Simulation summary

Compound	Space group	Theory	Result
CsScTe2	No. 166	r2SCAN with spin–orbit coupling	valence-band spin splitting 0.00 meV; α (VB spin splitting) 0.00 eV Å; spin splitting Δ_CB 0.00 meV; linear spin-splitting coefficient of the conduction band 0.00 eV Å
YBO2Te	No. 36	r2SCAN with spin–orbit coupling	valence-band spin splitting 0.00 meV; α (VB spin splitting) 0.09 eV Å; spin splitting Δ_CB 0.00 meV